Calculated properties

When Ta4InSnC2 (P-6m2, no. 187) is calculated with PET-OMAD-S (machine-learned potential), the G_VRH is 73.25 GPa, the isotropic Young's modulus in the Voigt–Reuss–Hill (VRH) scheme is 192.4 GPa, the elastic stiffness coefficient c11 is 253.9 GPa, the elastic stiffness coefficient c12 is 103.8 GPa, the elastic stiffness coefficient c13 is 146.4 GPa and the elastic stiffness coefficient c33 is 250.2 GPa.

When AlHf2NbO8 (I-4m2, no. 119) is calculated with DFT-LDA, the calculated Eg (direct) is 2.446 eV.

We ran GGA-PBEsol on Sc3Hf3MnTeSe (P-6, no. 174) (spins alternating (10-10) planes) and found that its V/N is 19.7 Å³ per atom.

When Y4Ir7Pb6 (Im-3m, no. 229) is calculated with vdW-DF3-opt1, the E_f is -0.36 eV/atom.

When Ta4TiFe (C2/m, no. 12) is calculated with SevenNet-0 (machine-learned potential), the lowest Γ-point phonon frequency excluding acoustic modes (imaginary reported as negative) is 65.77 cm⁻¹.

When HfTiO4 (P-42_1m, no. 113) (-0.8% biaxial strain in the (001) plane) is calculated with WC, the calculated band gap is 2.39 eV. In experiments on HfTiO4 (orthorhombic, Pbcn), the optical gap is 3.42 eV (nanostructure, nanocrystalline sputtered film, allowed indirect transition, optical transmission).

When SrAu3Ga (P4/nmm, no. 129) is calculated with GGA-PBEsol, the elastic stiffness coefficient c33 is 124.5 GPa, the elastic stiffness coefficient c44 is 30.12 GPa, the Poisson's ratio (Voigt–Reuss–Hill average) is 0.377, the longitudinal wave velocity of the polycrystalline aggregate is 3.085 km/s, the isotropic aggregate VS is 1.371 km/s and the Debye temperature from elastic constants is 165.3 K.

When Ni3InSnS2 (R-3m, no. 166) (-1.5% biaxial strain in the (0001) plane) is calculated with PBEsol+DMFT, the largest screened d-shell local moment in the paramagnetic phase is 0.056 Bohr magnetons, the largest unscreened (instantaneous) d-shell local moment is 0.981 Bohr magnetons and the quasiparticle mass enhancement is 1.206.